Simulation summary

1. tetragonal NaPd2Ge2 (I4/mmm): r²SCAN mean atomic volume 18.5 Å3/atom